crystal, theory, remark, k_edge per path for hopping along the step foot (T = 25 °C) [s⁻¹], k_edge per path for hopping along the step foot (T = 100 °C) [s⁻¹], k_edge per path for hopping along the step foot (T = 250 °C) [s⁻¹], k_edge per path for hopping along the step foot (T = 400 °C) [s⁻¹]
"a single Rh adatom at an A step (with a square microfacet), with Ge in every second site of its edge, of Rh(111)", transition-state theory on RPBE with PBEsol's prefactor, "the same calculation in r2SCAN+rVV10 missed its lab check on barriers; the adatom is metastable, as it's lower once it enters or rearranges the surface; the added element's arrangement is assumed", 18, 3500, 1.4e+06, 3.8e+07